Calculated properties

PbSi5 in P3m1, +2.4% uniaxial strain along [0001] / MACE-MPA-0 (machine-learned potential) / atomic volume: 23.7 Å3/atom
Ba₂SnTiO₆ in P4/mmm, -2% biaxial strain in the (001) plane / PET-MAD-S 1.6 (machine-learned potential) / atomic volume: 13.1 Å3/atom
Y₂Ni₅Cu₅ in Pmmm / PBE / atomic volume: 14.2 Å3/atom
In6P3As2Sb in P-4m2 / SevenNet-l3i5 (machine-learned potential) / incompressibility: 48 GPa
ordered Hg₀.₂Cd₀.₄Zn₀.₄S in R3m, +2% biaxial strain in the (0001) plane / PBE / atomic volume: 24.4 Å3/atom
thallium bismuth selenide in R3̄m, +1.2% biaxial strain in the (0001) plane / PET-OMAD-S (machine-learned potential) / strain energy: 1.260 meV per atom / mean biaxial stress (tension positive): 0.589 GPa
Ti₃Ga in I4/mmm / PBE / D(E) averaged from about 0.2 eV below to about 0.2 eV above EF: 0.914 states/eV per atom / Fermi-surface average of vF: 2.517 10⁵ m/s
ordered Ga₀.₅Al₀.₅P in P3m1 / PBE / incompressibility: 80 GPa
WTi₃Si₂Ge₂ in Pm, -2.4% biaxial strain in the (001) plane / PBEsol / strain energy: 14.82 meV per atom / mean biaxial stress (tension positive): -6.495 GPa
olivine lithium manganese phosphate / PBE / E_f: -2.13 eV per atom
SnPt₄Se₁₀, ultrathin sheet, +3% biaxial strain in its plane / GFN1-xTB (tight binding) / strain energy: 15.77 meV per atom / average in-plane stress σ2D (+ tensile, − compressive): 2.027 N/m
Ga₄Br₇ in R3̄m / r2SCAN / conduction-band effective mass: 0.59 m0